Ag1 K1 O3 Si1(001) slab (No. 15), thickness t = 7.5 Å | PBE0@PBE | IP: 6.73 eV
Li2TaNbO6 (C2) | revPBE (remark: doubtful: it includes the strain energy of another functional's geometry) | enthalpy of formation: -2.48 eV atom⁻¹
Ti2SnGeO8 (P-1) | HSEsol (remark: doubtful: it includes the strain energy of another functional's geometry) | excess enthalpy over a mechanical mixture of C2/m Sn3GeO8 and C2/m Ti3GeO8: 26.98 meV per atom
Cu2 Ge2 La1 (No. 139), H_i^0 defect, 25-atom simulation cell | DFT-r2SCAN | displacement d_max of the most displaced host atom: 0.136 angstrom
Ni2 Pt1(100) slab (No. 139), thickness t = 6.6 Å | DFT (LDA) | calculated E_g: 0.00 eV
SiO2, (0001) film, about 7 Å thick, with S for the outermost O | PBE0@PBE | electron affinity (EA): 3.51 eV
zinc-blende CdTe (F-43m), Se substituting for Te, 1 in 16 | PET-OMat-S (machine-learned potential) | substitutional energy: -0.26 eV
ZnWO4 (P2/c), neutral O vacancy (3-fold site), 24-atom cell | DFT-PBEsol | mean outward relaxation of the nearest neighbours around the defect: -0.206 angstrom | displacement d_max of the most displaced host atom: 0.725 angstrom
Bi1 S6 Sb3, nanosheet | HSE06@PBE | calculated E_g: 1.83 eV
As4 C1 Zr4 (No. 139) | DFT-PBEsol | enthalpy of formation: -0.37 eV atom⁻¹
Nb1 Sb2(110) slab (No. 12), thickness t = 6.7 Å | DFT-PBEsol | DOS near E_F (about ±0.2 eV): 0.561 states/eV per atom
As5 Ga6 Sb1 (No. 1), Cu_i^0 defect, 24-atom supercell, elemental reference states | MACE-MPA-0 (machine-learned potential) | ΔE_f: 1.12 eV
Ge1 Ni2 Y2(100) slab (No. 71), thickness t = 8.2 Å | DFT-PBEsol | DOS near E_F (about ±0.2 eV): 0.723 states/eV per atom
Ag2 Bi1 Li4 Pb1(11-20) slab (No. 160), thickness t = 7.1 Å | DFT-PBEsol (remark: doubtful) | DOS near E_F (about ±0.2 eV): 0.402 states/eV per atom
As2 Hg1 O6 (No. 162) | WC (remark: doubtful: it includes the strain energy of another functional's geometry) | enthalpy of formation: -1.05 eV atom⁻¹
ordered Mg0.5Zn0.5O (No. 115) | PET-OMat-S (machine-learned potential) | V/N: 12.3 Å³/atom